First-principles data

When TiBr4 adsorbed on Al-terminated γ-TiAl(110) precovered with 3.7 CH3CH(CH2)CH3 per nm² (A = 1.37 nm²) is calculated with rev-vdW-DF2 (remark: the surface itself rearranges; the program warned about an electronic state; an adsorbed state may be short-lived; may include a further rebuilding of the surface), the longest Ti–Br bond in the adsorbed species is 2.35 Å.

We ran rev-vdW-DF2 on TiBr4 adsorbed on the C2H5-precovered Al-terminated Al3Ti(110) surface (5.7 C2H5/nm²) (A = 1.4 nm²) and found that its longest Ti–Br bond in the adsorbed species is 2.34 Å.